{"formula": "Co5In11Ni2", "sg": "C2", "xc": "r2SCAN meta-GGA", "ΔH_f [eV per atom]": -0.02}
{"formula": "ordered Ba0.5Sr0.5I2", "sg": "P21/m", "xc": "r2SCAN meta-GGA", "ΔH_f [eV per atom]": -2.00}
{"formula": "ordered Hf0.5Zr0.5SeS", "sg": "P2/m", "xc": "r2SCAN+rVV10", "ΔH_f [eV per atom]": -1.68}
{"formula": "Cs2PbCdO4", "sg": "I-4", "xc": "r2SCAN meta-GGA", "ΔH_f [eV per atom]": -1.28}
{"formula": "InIrO5Ti", "sg": "P-1", "xc": "r2SCAN+U", "ΔH_f [eV per atom]": -2.00}
{"formula": "titanium dioxide-II", "experiment": "TiO2 (rutile, P42/mnm): formation enthalpy -945 kJ/mol, or -3.26 eV/atom (298.15 K)", "xc": "r2SCAN meta-GGA", "ΔH_f [eV per atom]": -3.33}
{"formula": "MgMoO", "sg": "Cm", "case": "treated as non-magnetic", "xc": "r2SCAN meta-GGA", "ΔH_f [eV per atom]": -1.81}
{"formula": "Pt3SiY2", "sg": "Pc", "case": "treated as non-magnetic", "xc": "r2SCAN meta-GGA", "ΔH_f [eV per atom]": -1.28}
{"formula": "BiMoO5Sm", "sg": "P-1", "xc": "r2SCAN+rVV10", "ΔH_f [eV per atom]": -2.43}
{"formula": "SbTeS", "sg": "C2/m", "xc": "optB86b-vdW", "ΔH_f [eV per atom]": -0.16}
{"formula": "O5VZn3", "sg": "C2", "xc": "r2SCAN+U", "ΔH_f [eV per atom]": -1.88}
{"formula": "Ba5P3Zr2", "sg": "P3m1", "xc": "r2SCAN meta-GGA", "ΔH_f [eV per atom]": -0.86}
{"formula": "Ge2O6Si", "sg": "P-421m", "xc": "r2SCAN meta-GGA", "ΔH_f [eV per atom]": -2.15}
{"formula": "Ni4Bi2S", "sg": "P1", "xc": "r2SCAN+rVV10", "ΔH_f [eV per atom]": -0.09}
{"formula": "zinc fluoride", "sg": "Pbcn", "experiment": "ZnF2 (P42/mnm): formation enthalpy -764.4 kJ/mol (298 K, fluorine bomb calorimetry)", "xc": "r2SCAN+rVV10", "ΔH_f [eV per atom]": -2.62}
{"formula": "Al4P2Sr3", "sg": "P-4m2", "case": "treated as non-magnetic", "xc": "r2SCAN meta-GGA", "ΔH_f [eV per atom]": -0.70}
{"formula": "Cu4O4V", "sg": "C2/m", "xc": "r2SCAN+U", "ΔH_f [eV per atom]": -1.14}
{"formula": "In5Mo6O19", "sg": "P321", "xc": "r2SCAN meta-GGA", "ΔH_f [eV per atom]": -1.96}
{"formula": "SrAu4S3", "sg": "Pnma", "xc": "r2SCAN meta-GGA", "ΔH_f [eV per atom]": -0.66}
{"formula": "Te5VY2", "sg": "C2", "xc": "r2SCAN+rVV10", "ΔH_f [eV per atom]": -1.21}
{"formula": "NTa2Zn4", "sg": "R-3m", "xc": "r2SCAN meta-GGA", "ΔH_f [eV per atom]": -0.29}
{"formula": "BiCu2InTe4", "sg": "Pnma", "xc": "r2SCAN+rVV10", "ΔH_f [eV per atom]": -0.23}
{"formula": "SiSe", "sg": "P-1", "xc": "r2SCAN+rVV10", "ΔH_f [eV per atom]": -0.35}
{"formula": "Co3SiY", "sg": "P4/nmm", "xc": "r2SCAN meta-GGA", "ΔH_f [eV per atom]": -0.42}